Simulation summary

Crystal	Symmetry	Case	Theory	Result
CuGa3O5	P21/m	-	r2SCAN meta-GGA	ρ_calc 6.15 g/cm³; decomposition energy (negative if stable) 31 meV per atom; crystal binding energy relative to isolated atoms 4.76 eV atom⁻¹
Br3 Co1 Er3	#214	NM calculation	r2SCAN+rVV10	ΔEf -1.3 eV atom⁻¹